Computed values

GaNBr in C2/m, monoclinic / rVV10 / volume 30.2 Å³ per atom